Computed values

With PET-OMat-S (machine-learned potential), we obtain for Na3VH6 in R-3 a formation energy from the elements of -0.1 eV/atom.
Experiment gives TiNi2Sn (Fm-3m) a band gap of 0 eV (Heusler, a metal, no gap). With r²SCAN+rVV10, we obtain for Heusler TiNi2Sn a theoretical Eg of 0.0 eV.